Simulation summary

[r²SCAN+rVV10] Nd5Zn4I in P4/mmm (remark: 4f levels left out): calculated energy band gap = 0.00 eV
[DFT-r2SCAN] BiAlS2 in P2/c: E_form = -0.88 eV/atom
[DFT-HSE06] Ba4CaO4 in I4/m: calculated energy band gap = 0.00 eV
[DFT-HSE06] ScAl7O12 in Pc: calculated energy band gap = 6.86 eV
[r²SCAN+rVV10] Ba5Bi2Te2 in R3: E_form = -1.59 eV/atom
[DFT-r2SCAN] ErScS3 in Pnma, (101) slab: surface formation energy = 0.78 J m-2
[DFT-r2SCAN] Ga2MoO6 in Pbcn: D_calc = 6.01 g/cc, decomposition energy (negative if stable) = 55 meV per atom, E_coh per atom = 5.18 eV/atom
[DFT-r2SCAN] Ca2MoH6 in Fm-3m: volume per atom = 11.4 Å³/atom
[DFT-r2SCAN] HfSn2O6 in P42/mnm, (100) slab: surface formation energy = 1.48 J m-2
[DFT-HSE06] La8Pd9Se12 in I-42d: calculated energy band gap = 1.96 eV
[r²SCAN+rVV10] NaYAg2 in P4/nmm: volume per atom = 23.1 Å³/atom
[DFT-r2SCAN] MgAl2Si10O24 in P1: volume per atom = 18.4 Å³/atom
[DFT-r2SCAN] MnGa3Nb11WO36 in P1, (001) surface (remark: may be polar): surface formation energy = 0.83 J m-2
[G₀W₀@r²SCAN] Y2Zr2O7 pyrochlore: calculated G0W0 band gap = 4.91 eV
[DFT-r2SCAN] LiMgNi3Al2 in I4mm: volume per atom = 13.0 Å³/atom
[DFT-r2SCAN] rock-salt ThN: surface energy of the most stable facet and termination = 1.25 J m-2, work function Φ for the most stable facet and termination = 2.23 eV